Calculated properties

Task: estimate the DD-PBE0 on HSE06 geometries result for a N–N defect pair (N(O)–N(O)) in monoclinic HfO2 (charge -1, spin 1/2, on the O site with 4 Hf at a mean 2.20 Å and the O site with 4 Hf at a mean 2.20 Å, about Ci symmetry) (remark: this charge is never the stable one).
Answer: total hafnium spin population 0.05 electrons, total nitrogen spin population 0.85 electrons and total oxygen spin population 0.11 electrons

Q: What does DFT-HSE06 give for a missing O atom (v(O)) in HfSiO4 (space group I4_1/amd) (charge -1, spin 1/2, about Cs symmetry) (remark: this charge is never the stable one)?
A: The total hafnium spin population is 0.63 electrons, the total oxygen spin population is 0.26 electrons and the total silicon spin population is 0.11 electrons.

Task: estimate the r2SCAN on HSE06 geometries result for an oxygen–hafnium divacancy (v(O)–v(Hf)) in HfZrO4 (space group Pc) (polar orthorhombic phase, Hf and Zr in alternate (001) planes, charge -1, spin 1/2, on the O site with 2 Hf and 1 Zr at a mean 2.11 Å, about C1 symmetry) (remark: this charge is never the stable one).
Answer: total hafnium spin population -0.01 electrons, total oxygen spin population 1.03 electrons and total zirconium spin population -0.02 electrons